Simulation summary

At the r²SCAN level, Al2GaN2Sb (space group P21, monoclinic) shows a mass per unit volume of 5.066 g/cm^3, an average nearest-neighbor distance ⟨dNN⟩ of 2.050 angstrom, a cell parameter a of 5.996 angstrom, a lattice parameter b of 5.576 angstrom, a unit cell dimension c of 6.105 angstrom and a conventional unit-cell parameter β of 118.6 degrees.

At the HSE level, AgGaHg2Te4 (space group I-42m, tetragonal) (+1.2% biaxial strain in the (001) plane) shows a computed E_gap of 0.50 eV.

At the OFR2 level, BiNa2O4Y (space group P2/m, monoclinic) (at 5 GPa) shows a computed E_gap of 2.33 eV.

At the PET-OMAD-S (machine-learned potential) level, AlC2Ta3 (space group P63/mmc, hexagonal) (+1.5% uniaxial strain along [0001], other dimensions held) (remark: without LO-TO splitting) shows a highest optical phonon frequency at Γ of 642 cm⁻¹.

In the lab, unstrained CW (P-6m2) shows a band gap of 0 eV (a metal, no gap). According to HSE, hexagonal CW (space group P-6m2, hexagonal) (+2.4% uniaxial strain along [0001]) has a computed E_gap of 0.00 eV.

According to GGA-PBEsol, GaAlO3 (space group Cm) (remark: doubtful: it relaxed to a cell whose proportions differ from the given one's by over 8%) has a compression modulus of 140 GPa.

According to rVV10, As3Ge2Sn (space group Cm, monoclinic) has a V/N of 26.2 Å³/atom.

According to HSE, AgCuF8Sr2 (space group Fmmm, orthorhombic) has a V/N of 15.1 Å³/atom.

At the PET-OMat-S (machine-learned potential) level, NSbTi2 (space group P63/mmc, hexagonal) shows a V/N of 14.7 Å³/atom.

At the GGA-PBEsol level, B4GaMo (space group Immm, orthorhombic) shows a computed E_gap of 0.00 eV.

According to optB88-vdW, AsBiGa4In2P3Sb (space group C2, monoclinic) has a V/N of 26.8 Å³/atom.

At the HSE level, ordered In0.2Ga0.8N (space group I-4m2, tetragonal) (remark: without LO-TO splitting) shows a highest optical phonon frequency at Γ of 709 cm⁻¹.